DFT results

Y2Cu2O2(OH)SeS (R-3m, no. 166) | r2SCAN+D4 | elastic shear modulus 34 GPa | modulus of elasticity 89 GPa
Rb4SrO2(O2) (Cccm), (110) surface | r2SCAN | specific surface energy 0.37 J/m2
gallium orthotantalate (GaTaO4) (I4_1md, no. 109) | HSE06 | theoretical minimum direct energy gap 4.07 eV | density 8.04 g/cm3 | decomposition energy (negative if stable) 45 meV per atom
CuBSe2 (P2_1/c, no. 14), interstitial H (H_i) | r2SCAN, against HSE06's band edges | donor ionization energy ΔED from the conduction band edge 1.07 eV | depth of the defect's deepest level from the nearer band edge 0.39 eV | acceptor charge transition level referenced to the VBM 0.39 eV | formation energy of H_i⁺ at the VBM 0.94 eV
SrAg2GeS4 (I222) | r2SCAN+rVV10 | density 4.73 g/cm3 | decomposition energy (negative if stable) -23 meV per atom | energy of cohesion 3.97 eV per atom [measured: SrAg2GeS4 (tetragonal, I-42m): density 4.688 g/cm³ (calculated from X-ray cell)]
Na2CaAl2SiO4(PO4)2 (I4_1/acd, no. 142), Na interstitial (Na_i) | r2SCAN | E_bind (single Na interstitial) -4.79 eV | insertion voltage V_ins (one Na atom added) -4.79 V | relaxation volume of one Na interstitial 15.9 Å³ | change in the cell's net magnetic moment due to a single sodium interstitial 0.00 μ_B | potential at which sodium uptake begins -4.79 V
intermetallic Co2Ni3Pt9 (P2/m, no. 10) | r2SCAN | elastic shear modulus 91 GPa | modulus of elasticity 241 GPa
rubidium cadmium oxide (Rb2CdO2) (Pbcn, no. 60) | r2SCAN | density 4.94 g/cm3 | decomposition energy (negative if stable) -23 meV per atom | energy of cohesion 2.90 eV per atom